| Formula | Method | Remark | Result | experiment |
|---|---|---|---|---|
| InAs/In0.375Al0.625As0.4375Sb0.5625 on InP(001) | HSE06 with spin–orbit coupling | - | CBO (In0.375Al0.625As0.4375Sb0.5625 relative to InAs) 1.13 eV; VBO (InAs relative to In0.375Al0.625As0.4375Sb0.5625) -0.199 eV; calculated energy gap of InAs 0.319 eV; calculated energy gap of In0.375Al0.625As0.4375Sb0.5625 1.24 eV | - |
| junction between gallium antimonide and indium arsenide on GaSb(001) | HSE06 with spin–orbit coupling | - | CBO (InAs relative to GaSb) -0.881 eV; VBO (GaSb relative to InAs) 0.555 eV; calculated energy gap of GaSb 0.589 eV; calculated energy gap of InAs 0.263 eV | the interface of GaSb with InAs: conduction band offset = 0.92 eV (in size), valence band offset = 0.51 eV (GaSb's edge is the higher, 300 K, from measured broken-gap overlap plus InAs gap) |
| junction between Ga0.8125In0.1875Sb and In0.0625Al0.75Ga0.1875Sb on GaSb(001) | HSE06 with spin–orbit coupling | - | CBO (In0.0625Al0.75Ga0.1875Sb relative to Ga0.8125In0.1875Sb) 0.520 eV; VBO (Ga0.8125In0.1875Sb relative to In0.0625Al0.75Ga0.1875Sb) 0.372 eV; calculated energy gap of Ga0.8125In0.1875Sb 0.425 eV; calculated energy gap of In0.0625Al0.75Ga0.1875Sb 1.32 eV | - |
| junction between gallium nitride and Ga0.625Al0.375N on AlN(0001) | HSE06 with spin–orbit coupling | - | CBO (Ga0.625Al0.375N relative to GaN) 0.452 eV; calculated energy gap of GaN 3.32 eV; calculated energy gap of Ga0.625Al0.375N 4.13 eV | - |
| LaScO3/CaSnO3 on LaScO3(001) | a dielectric-dependent hybrid with spin–orbit coupling | this method failed a lab check: barrier for electrons | CBO (CaSnO3 relative to LaScO3) -2.33 eV | - |
| junction between Ga0.125In0.875As and Al0.25In0.75P on In0.625Al0.375As(001) | HSE06 with spin–orbit coupling | - | CBO (Al0.25In0.75P relative to Ga0.125In0.875As) 0.786 eV; VBO (Ga0.125In0.875As relative to Al0.25In0.75P) 0.519 eV; calculated energy gap of Ga0.125In0.875As 0.362 eV; calculated energy gap of Al0.25In0.75P 1.67 eV | - |
| junction between Ga0.4375In0.5625As and Al0.625In0.375As on InP(001) | HSE06 with spin–orbit coupling | - | CBO (Al0.625In0.375As relative to Ga0.4375In0.5625As) 0.709 eV; VBO (Ga0.4375In0.5625As relative to Al0.625In0.375As) 0.301 eV; calculated energy gap of Ga0.4375In0.5625As 0.601 eV; calculated energy gap of Al0.625In0.375As 1.61 eV | - |
| junction between Sn0.09375Ge0.90625 and silicon on Si0.5Ge0.5(110) | HSE06 with spin–orbit coupling | - | CBO (Si relative to Sn0.09375Ge0.90625) -0.185 eV; VBO (Sn0.09375Ge0.90625 relative to Si) 1.02 eV; calculated energy gap of Sn0.09375Ge0.90625 0.135 eV; calculated energy gap of Si 0.975 eV | - |
| junction between Ge0.1875Si0.8125 and Ge0.3125Si0.6875 on Si(001) | HSE06 with spin–orbit coupling | - | CBO (Ge0.3125Si0.6875 relative to Ge0.1875Si0.8125) 0.0450 eV; VBO (Ge0.1875Si0.8125 relative to Ge0.3125Si0.6875) -0.130 eV; calculated energy gap of Ge0.1875Si0.8125 0.980 eV; calculated energy gap of Ge0.3125Si0.6875 0.896 eV | - |
| β-Al0.25Ga1.75O3/β-Al0.75Ga1.25O3 on β-Al0.75Ga1.25O3(−201) | a dielectric-dependent hybrid with spin–orbit coupling | - | CBO (β-Al0.75Ga1.25O3 relative to β-Al0.25Ga1.75O3) 0.410 eV; calculated energy gap of β-Al0.25Ga1.75O3 5.42 eV; calculated energy gap of β-Al0.75Ga1.25O3 5.95 eV | - |
| Si0.03125Ge0.96875/Si0.25Ge0.75 on Si(001) | HSE06 with spin–orbit coupling | - | CBO (Si0.25Ge0.75 relative to Si0.03125Ge0.96875) -0.100 eV; VBO (Si0.03125Ge0.96875 relative to Si0.25Ge0.75) 0.226 eV; calculated energy gap of Si0.03125Ge0.96875 0.483 eV; calculated energy gap of Si0.25Ge0.75 0.608 eV | - |
| In0.375Ga0.625As/In0.6875Ga0.3125P on In0.25Ga0.75As(001) | HSE06 with spin–orbit coupling | - | CBO (In0.6875Ga0.3125P relative to In0.375Ga0.625As) 0.346 eV; VBO (In0.375Ga0.625As relative to In0.6875Ga0.3125P) 0.487 eV; calculated energy gap of In0.375Ga0.625As 0.770 eV; calculated energy gap of In0.6875Ga0.3125P 1.60 eV | - |
| junction between β-Al0.25In0.25Ga1.5O3 and β-Al1.5In0.25Ga0.25O3 on β-Ga2O3(010) | a dielectric-dependent hybrid with spin–orbit coupling | - | CBO (β-Al1.5In0.25Ga0.25O3 relative to β-Al0.25In0.25Ga1.5O3) 0.958 eV; calculated energy gap of β-Al0.25In0.25Ga1.5O3 5.02 eV; calculated energy gap of β-Al1.5In0.25Ga0.25O3 6.18 eV | - |
| junction between Ga0.5In0.5As and GaSb0.3125As0.6875 on In0.375Al0.625As(001) | HSE06 with spin–orbit coupling | - | CBO (GaSb0.3125As0.6875 relative to Ga0.5In0.5As) 0.330 eV; VBO (Ga0.5In0.5As relative to GaSb0.3125As0.6875) -0.275 eV; calculated energy gap of Ga0.5In0.5As 0.703 eV; calculated energy gap of GaSb0.3125As0.6875 0.758 eV | - |
| junction between Al0.0625Ga0.9375As0.5Sb0.5 and Al0.5625In0.4375As on InP(001) | HSE06 with spin–orbit coupling | - | CBO (Al0.5625In0.4375As relative to Al0.0625Ga0.9375As0.5Sb0.5) 0.0369 eV; VBO (Al0.0625Ga0.9375As0.5Sb0.5 relative to Al0.5625In0.4375As) 0.667 eV; calculated energy gap of Al0.0625Ga0.9375As0.5Sb0.5 0.824 eV; calculated energy gap of Al0.5625In0.4375As 1.53 eV | - |
| junction between Ga0.5625In0.4375As and In0.9375Ga0.0625As0.0625P0.9375 on In0.375Ga0.625As(001) | HSE06 with spin–orbit coupling | - | CBO (In0.9375Ga0.0625As0.0625P0.9375 relative to Ga0.5625In0.4375As) 0.232 eV; VBO (Ga0.5625In0.4375As relative to In0.9375Ga0.0625As0.0625P0.9375) 0.383 eV; calculated energy gap of Ga0.5625In0.4375As 0.723 eV; calculated energy gap of In0.9375Ga0.0625As0.0625P0.9375 1.34 eV | - |
| junction between β-Al0.25In0.5Ga1.25O3 and β-Ga1.5Al0.5O3 on β-Al1.25In0.5Ga0.25O3(−201) | a dielectric-dependent hybrid with spin–orbit coupling | - | CBO (β-Ga1.5Al0.5O3 relative to β-Al0.25In0.5Ga1.25O3) 0.300 eV; calculated energy gap of β-Al0.25In0.5Ga1.25O3 4.66 eV; calculated energy gap of β-Ga1.5Al0.5O3 5.28 eV | - |
| junction between gallium nitride and Ga0.625In0.375N on In0.125Ga0.875N(10−10) | HSE06 with spin–orbit coupling | - | CBO (Ga0.625In0.375N relative to GaN) -0.762 eV; calculated energy gap of GaN 2.98 eV; calculated energy gap of Ga0.625In0.375N 1.98 eV | - |
| In0.25Ga0.75As0.4375P0.5625/In0.5Ga0.5As0.1875P0.8125 on GaAs(001) | HSE06 with spin–orbit coupling | - | CBO (In0.5Ga0.5As0.1875P0.8125 relative to In0.25Ga0.75As0.4375P0.5625) -0.000684 eV; VBO (In0.25Ga0.75As0.4375P0.5625 relative to In0.5Ga0.5As0.1875P0.8125) 0.0966 eV; calculated energy gap of In0.25Ga0.75As0.4375P0.5625 1.60 eV; calculated energy gap of In0.5Ga0.5As0.1875P0.8125 1.69 eV | - |
| junction between cadmium telluride and magnesium telluride on CdTe(001) | HSE06 with spin–orbit coupling | - | CBO (MgTe relative to CdTe) 1.01 eV; VBO (CdTe relative to MgTe) 0.661 eV; calculated energy gap of CdTe 1.27 eV; calculated energy gap of MgTe 2.93 eV | - |
| Si0.375Ge0.625/Si0.5Ge0.5 on Si0.875Ge0.125(001) | HSE06 with spin–orbit coupling | - | CBO (Si0.5Ge0.5 relative to Si0.375Ge0.625) -0.0465 eV; VBO (Si0.375Ge0.625 relative to Si0.5Ge0.5) 0.135 eV; calculated energy gap of Si0.375Ge0.625 0.754 eV; calculated energy gap of Si0.5Ge0.5 0.842 eV | - |
| junction between Ga0.375Al0.625N and gallium nitride on Al0.3125Ga0.6875N(10−10) | HSE06 with spin–orbit coupling | - | CBO (GaN relative to Ga0.375Al0.625N) -0.645 eV; calculated energy gap of Ga0.375Al0.625N 4.51 eV; calculated energy gap of GaN 3.33 eV | - |
| junction between In0.75Ga0.25As0.8125Sb0.1875 and In0.1875Al0.8125As0.1875Sb0.8125 on InAs(001) | HSE06 with spin–orbit coupling | - | CBO (In0.1875Al0.8125As0.1875Sb0.8125 relative to In0.75Ga0.25As0.8125Sb0.1875) 1.28 eV; VBO (In0.75Ga0.25As0.8125Sb0.1875 relative to In0.1875Al0.8125As0.1875Sb0.8125) -0.0156 eV; calculated energy gap of In0.75Ga0.25As0.8125Sb0.1875 0.164 eV; calculated energy gap of In0.1875Al0.8125As0.1875Sb0.8125 1.42 eV | - |
| junction between In0.625Al0.25Ga0.125As and AlSb0.4375As0.5625 on InP(001) | HSE06 with spin–orbit coupling | - | CBO (AlSb0.4375As0.5625 relative to In0.625Al0.25Ga0.125As) 0.639 eV; VBO (In0.625Al0.25Ga0.125As relative to AlSb0.4375As0.5625) -0.0109 eV; calculated energy gap of In0.625Al0.25Ga0.125As 0.924 eV; calculated energy gap of AlSb0.4375As0.5625 1.55 eV | - |